According to hybrid DFT (HSE06), tetragonal TaRb2FrO4 (space group I-42m) (on the lattice of FrK2TaO4) has a lowest optical phonon at the zone centre (negative if imaginary) of -44.02 cm⁻¹. At the DFT-PBEsol level, Ag3AlGa2S6 (space group P31m) shows a transverse speed of sound in a polycrystal of 2.388 km/s and an elastic Debye temperature of 303.6 K. At the hybrid DFT (HSE06) level, rhombohedral Nb3Ta4 (space group R-3m) (remark: without LO-TO splitting) shows a highest zone-center phonon of 183 cm-1. According to MACE-MPA-0 (machine-learned potential), monoclinic YHOSe (space group P21/m) has a volume of 17 Å³/atom. At the r2SCAN+D4 level, monoclinic Cd6SeS3Te2 (space group C2) shows an electron effective mass of 0.11 m_e. At the PET-OMat-S (machine-learned potential) level, cubic Cu4PtLa (space group F-43m) shows a formation energy of -0.3 eV/atom. At the hybrid DFT (HSE06) level, monoclinic Zn4SSeTe2 (space group Cm) (-1.5% uniaxial strain along [010]) (remark: without LO-TO splitting) shows a highest zone-center phonon of 294 cm-1. At the DFT-PBEsol level, Ba2YAg5S6 (space group C2/m) shows a formation energy of -1.1 eV/atom. At the DFT-PBEsol level, trigonal NaGeP (space group P3m1) shows a lowest optical phonon at the zone centre (negative if imaginary) of 94.85 cm⁻¹, a mean electronic relative permittivity of 10.81, a mean lattice thermal conductivity at 300 K of 5.177 W/(m K), a lattice thermal conductivity across the c axis at 300 K of 6.683 W/(m K), a lattice thermal conductivity along the c axis at 300 K of 2.166 W/(m K) and a mean lattice thermal conductivity at 300 K with a single isotope of each element of 5.400 W/(m K). According to rVV10, La2S2BrI (space group Pmm2) (remark: doubtful: it relaxed to a cell whose proportions differ from the given one's by over 8%) has a formation energy of -2.2 eV/atom. According to SG4, hexagonal In2PdIrMg4 (space group P-6m2) has a volume of 19 Å³/atom. At the PET-OMat-S (machine-learned potential) level, cubic Al2CuTi (space group Fm-3m) shows a shear modulus (Hill average) of 28.72 GPa, a Young's modulus (Hill average) of 79.31 GPa, an elastic constant C11 of 130.2 GPa, an elastic constant C12 of 100.9 GPa, an elastic constant C44 of 44.99 GPa and a Poisson's ratio (Hill average) of 0.381. According to PET-OMat-S (machine-learned potential), SnNbGe2 (space group Pmc21) has a formation energy of 0.0 eV/atom. At the vdW-DF3-opt2 level, cubic InAg2Sr (space group F-43m) shows a lowest optical phonon at the zone centre (negative if imaginary) of 63.75 cm⁻¹. According to hybrid DFT (HSE06), trigonal Zn4STe3 (space group P3m1) has a computed smallest direct gap of 1.396 eV. According to TPSS, tetragonal Al4GaAs2Sb3 (space group I-4m2) has a volume of 27 Å³/atom.